Simulation summary

When Y₂Mn₂Ga₂Ge (space group C2/m) is calculated with PET-OMat-S (machine-learned potential) (remark: without LO-TO splitting), the top zone-centre optical mode is 311 cm-1.
When δ-HfN is calculated with DFT-LDA (remark: without LO-TO splitting), the top zone-centre optical mode is 521 cm-1.
When Fe₁₂NiPd₃ (space group Pm3̄m) is calculated with PET-OMat-S (machine-learned potential) (remark: without LO-TO splitting), the top zone-centre optical mode is 271 cm-1.
When Cs₂AuRhCl₆ (space group Fm3̄m) is calculated with GGA-PBEsol (remark: without LO-TO splitting), the top zone-centre optical mode is 291 cm-1.